compound & symmetry & case & functional & remark & result & expt. \\
\hline
C7H5BrO2 & P21 & - & HSE06+D3 & - & calculated energy gap 3.3 eV & - \\
BeZnTe2 & No. 122 & - & WC & - & calculated smallest direct gap 2.039 eV & - \\
La2Cu6Ga & No. 164 & - & r2SCAN meta-GGA & - & formation energy -0.2 eV/atom & - \\
KCrTeO6 & No. 149 & external pressure of 5 GPa & r2SCAN meta-GGA & - & magnetic moment per atom 0.1 Bohr magnetons per atom & - \\
In3BN4 & No. 44 & - & HSE06 hybrid DFT & - & average volume per atom 13 Å³ per atom & - \\
MgV2P2O10 & C2/m & +2% uniaxial strain along [010] & r2SCAN meta-GGA & - & highest spin moment of any atom 1.048 μB; strain energy per atom 3.589 meV atom⁻¹; uniaxial stress σ (positive in tension) 5.185 GPa & - \\
MnCu5 & Cmmm & - & HSE06 hybrid DFT & - & electronic density of states near the Fermi level (within about 0.2 eV) 0.268 states/eV per atom; spin polarization near the Fermi level -6.38 %; highest spin moment of any atom 4.378 μB & - \\
Nb2Ni & P4/nmm & on the lattice of Nb2Pd & optB86b-vdW & - & electronic density of states near the Fermi level (within about 0.2 eV) 1.066 states/eV per atom & - \\
indium bismuthide & No. 187 & -1% uniaxial strain parallel to [0001] & r2SCAN meta-GGA & doubtful: the k-mesh, or the interpolation on it, may be too coarse & electronic density of states near the Fermi level (within about 0.2 eV) 0.521 states/eV per atom; strain energy per atom 0.546 meV atom⁻¹; uniaxial stress σ (positive in tension) -0.542 GPa & - \\
NbPd2Au & No. 166 & - & PET-MAD-S 1.6 (machine-learned potential) & - & average volume per atom 17 Å³ per atom & - \\
Gd2S3-type Sc2O3 & Pnma & - & GW (G0W0 from r2SCAN) & - & calculated energy gap 4.3 eV & Sc2O3 (Ia-3): band gap 6.0 eV (approximate) \\
CoCu3 & No. 65 & - & r2SCAN meta-GGA & without LO-TO splitting & highest-frequency Γ mode without LO–TO splitting 269 1/cm & - \\